Crystal, Symmetry, Functional, Formation energy [eV/atom]
Ba1 Bi1 F1 Sr1, No. 129, r2SCAN+D4, -2.15
Ag1 Ca1 Ga1 Sr1, No. 216, MS0, -0.30